DFT results

Compound, Symmetry, System, Theory, Calculated electronic band gap [eV]
SnGeSeTe, R3m, "+3% uniaxial strain along [0001], other dimensions held", HSE06@PBE, 0.73